Computed values

CaS(100) [Fm-3m]/GaP(100) [F-43m] interface, fit 2 by r2SCAN+rVV10 with HSE06 band edges -> valence-band edge of CaS above that of GaP -1.31 eV, conduction-band edge of CaS above that of GaP -0.132 eV
NaF(100) [Fm-3m]/NdOCl(001) [P4/nmm] interface by r2SCAN+rVV10 with HSE06 band edges (remark: 4f levels left out) -> valence-band edge of NaF above that of NdOCl -0.349 eV, conduction-band edge of NaF above that of NdOCl 2.55 eV
La2O2S(0001) [P-3m1]/CaMg2N2(10-11) [P-3m1] interface, fit 3 by r2SCAN+rVV10 with HSE06 band edges -> valence-band edge of La2O2S above that of CaMg2N2 -1.89 eV, conduction-band edge of La2O2S above that of CaMg2N2 -1.12 eV
RbLaSe2(11-20) [R-3m]/As2Te3(001) [C2/m] interface by r2SCAN+rVV10 with HSE06 band edges -> valence-band edge of RbLaSe2 above that of As2Te3 -1.02 eV, conduction-band edge of RbLaSe2 above that of As2Te3 1.18 eV
KNbO3(010) [Amm2]/CaSnO3(001) [Pnma] interface by r2SCAN+rVV10 with HSE06 band edges -> valence-band edge of KNbO3 above that of CaSnO3 0.0607 eV, conduction-band edge of KNbO3 above that of CaSnO3 -0.857 eV
CaO(100) [Fm-3m]/SiO2(001) [P4_12_12] interface by r2SCAN+rVV10 with HSE06 band edges -> valence-band edge of CaO above that of SiO2 1.37 eV, conduction-band edge of CaO above that of SiO2 -0.877 eV
KF(100) [Fm-3m]/SrTiO3(100) [Pm-3m] interface, fit 3 by r2SCAN+rVV10 with HSE06 band edges -> valence-band edge of KF above that of SrTiO3 -3.01 eV, conduction-band edge of KF above that of SrTiO3 2.06 eV
Pm-3m SrTiO3(100) on Pnma CuSbS2(001) by r2SCAN+rVV10 with HSE06 band edges -> valence-band edge of SrTiO3 above that of CuSbS2 -0.138 eV, conduction-band edge of SrTiO3 above that of CuSbS2 1.56 eV
GaSb(110) [F-43m]/BaMg2Bi2(0001) [P-3m1] interface by r2SCAN+rVV10 with HSE06 band edges -> valence-band edge of GaSb above that of BaMg2Bi2 -0.160 eV, conduction-band edge of GaSb above that of BaMg2Bi2 -0.116 eV
KMgF3(100) [Pm-3m]/BaTiO3(100) [P4mm] interface by r2SCAN+rVV10 with HSE06 band edges -> valence-band edge of KMgF3 above that of BaTiO3 -3.98 eV, conduction-band edge of KMgF3 above that of BaTiO3 2.54 eV
Na2Te(111) [Fm-3m]/RbN3(001) [I4/mcm] interface by r2SCAN+rVV10 with HSE06 band edges -> valence-band edge of Na2Te above that of RbN3 1.33 eV, conduction-band edge of Na2Te above that of RbN3 -1.50 eV
Fd-3m ZnGa2O4(100) on Fm-3m MgO(100) by r2SCAN+rVV10 with HSE06 band edges -> valence-band edge of ZnGa2O4 above that of MgO -1.95 eV, conduction-band edge of ZnGa2O4 above that of MgO -4.23 eV
SrO(100) [Fm-3m]/Ge(100) [Fd-3m] interface by r2SCAN+rVV10 with HSE06 band edges -> valence-band edge of SrO above that of Ge -2.44 eV, conduction-band edge of SrO above that of Ge 1.66 eV
CaBr2(010) [Pnnm]/CsH(100) [Fm-3m] interface by r2SCAN+rVV10 with HSE06 band edges -> valence-band edge of CaBr2 above that of CsH -2.13 eV, conduction-band edge of CaBr2 above that of CsH 0.530 eV
CaSnO3(010) [Pnma]/Ca3WO6(001) [P2_1/c] interface by r2SCAN+rVV10 with HSE06 band edges -> valence-band edge of CaSnO3 above that of Ca3WO6 -0.129 eV, conduction-band edge of CaSnO3 above that of Ca3WO6 -0.540 eV
Fm-3m Na2S(111) on P-3m1 Sm2O2Se(01-11) by r2SCAN+rVV10 with HSE06 band edges (remark: 4f levels left out) -> valence-band edge of Na2S above that of Sm2O2Se -0.550 eV, conduction-band edge of Na2S above that of Sm2O2Se 0.0643 eV
BN(0001) [P6_3/mmc]/DyCl3(010) [Cmcm] interface by r2SCAN+rVV10 with HSE06 band edges (remark: 4f levels left out) -> valence-band edge of BN above that of DyCl3 1.83 eV, conduction-band edge of BN above that of DyCl3 2.56 eV
KCl(100) [Fm-3m]/PbS(100) [Fm-3m] interface by r2SCAN+rVV10 with HSE06 band edges -> valence-band edge of KCl above that of PbS -3.11 eV, conduction-band edge of KCl above that of PbS 3.04 eV
BeO(11-20) [P6_3mc]/Si2N2O(010) [Cmc2_1] interface by r2SCAN+rVV10 with HSE06 band edges -> valence-band edge of BeO above that of Si2N2O -1.87 eV, conduction-band edge of BeO above that of Si2N2O 1.07 eV
P4/nmm SrHCl(001) on Fd-3m Ge(100) by r2SCAN+rVV10 with HSE06 band edges -> valence-band edge of SrHCl above that of Ge -1.79 eV, conduction-band edge of SrHCl above that of Ge 2.58 eV
Sb2Te2Se(0001) [R-3m]/CdSe(111)A [F-43m] interface by r2SCAN+rVV10 with HSE06 band edges -> valence-band edge of Sb2Te2Se above that of CdSe 0.320 eV, conduction-band edge of Sb2Te2Se above that of CdSe -0.863 eV
GeO2(100) [P4_2/mnm]/BaWO4(101) [I4_1/a] interface by r2SCAN+rVV10 with HSE06 band edges -> valence-band edge of GeO2 above that of BaWO4 -2.95 eV, conduction-band edge of GeO2 above that of BaWO4 -5.41 eV
CsCuO(100) [Cmcm]/GeAsSe(001) [Pnna] interface by r2SCAN+rVV10 with HSE06 band edges -> valence-band edge of CsCuO above that of GeAsSe 1.40 eV, conduction-band edge of CsCuO above that of GeAsSe 1.31 eV
CuInSe2(103) [I-42d]/Cu2CdGeSe4(103) [I-42m] interface by r2SCAN+rVV10 with HSE06 band edges -> valence-band edge of CuInSe2 above that of Cu2CdGeSe4 -0.0315 eV, conduction-band edge of CuInSe2 above that of Cu2CdGeSe4 -0.118 eV